DFT results

Calculations on AlOCl (aluminum oxychloride) (Pmmn, #59) (uniaxial strain ε = +2% along [100]) with MACE-MPA-0+D3(BJ) (machine-learned potential) yield an energy relative to the unstrained structure of 3.262 meV per atom and an axial stress under uniaxial loading (tensile positive) of 3.307 GPa.
With MACE-MPA-0 (machine-learned potential), we obtain for rock-salt BaSe (Fm-3m) (+0.8% biaxial strain in the (001) plane) an energy relative to the unstrained structure of 1.371 meV per atom and a ⟨σ∥⟩ (tension positive) of 0.725 GPa.
Calculations on TiTaNbCo9 (Amm2, #38) (uniaxial strain ε = -4.5% along [001]) with PBE yield an energy relative to the unstrained structure of 18.77 meV per atom and an axial stress under uniaxial loading (tensile positive) of -16.50 GPa.
Calculations on Au9InSn2 (P2) (+2.4% biaxial strain in the (001) plane) with r²SCAN (remark: doubtful) yield an energy relative to the unstrained structure of 4.917 meV per atom.
With SevenNet-l3i5 (machine-learned potential), we obtain for β-brass (CuZn) (biaxially strained by -1.2% in the (110) plane) an energy relative to the unstrained structure of 1.779 meV per atom and a ⟨σ∥⟩ (tension positive) of -1.891 GPa.
With MACE-MPA-0 (machine-learned potential), we obtain for MnP-type nickel monosilicide (biaxially strained by -1.2% in the (001) plane) an energy relative to the unstrained structure of 2.903 meV per atom and a ⟨σ∥⟩ (tension positive) of -3.270 GPa.
Calculations on LaAgOS (lanthanum silver oxysulfide) (P3m1, #156) (uniaxial strain ε = +2.4% along [1-100]) with PET-OMAD-S (machine-learned potential) yield an energy relative to the unstrained structure of 1.926 meV per atom and an axial stress under uniaxial loading (tensile positive) of 1.050 GPa.
With r²SCAN, we obtain for InAlSb2 (P3m1, #156) (+1.5% uniaxial deformation along [11-20], cell otherwise fixed) an energy relative to the unstrained structure of 1.941 meV per atom and an axial stress under uniaxial loading (tensile positive) of 1.264 GPa.
With optB88-vdW, we obtain for SmSI-type hafnium nitride chloride (+1.5% biaxial strain parallel to (0001), zero out-of-plane strain) an energy relative to the unstrained structure of 6.257 meV per atom and a ⟨σ∥⟩ (tension positive) of 3.727 GPa.
Calculations on KBiHf2O6 (Amm2, #38) (+2.4% biaxial strain parallel to (001), zero out-of-plane strain) with PET-OMAD-S (machine-learned potential) yield an energy relative to the unstrained structure of 17.71 meV per atom and a ⟨σ∥⟩ (tension positive) of 8.021 GPa.
Calculations on Ni2AsBr (P-4m2, #115) (+3.6% uniaxial deformation along [100], cell otherwise fixed) with WC yield an energy relative to the unstrained structure of 7.229 meV per atom and an axial stress under uniaxial loading (tensile positive) of 3.606 GPa.
With LDA, we obtain for MnIn2TiO6 (P-6m2, #187) (-3% uniaxial deformation along [11-20], cell otherwise fixed) (remark: doubtful) an energy relative to the unstrained structure of 10.80 meV per atom.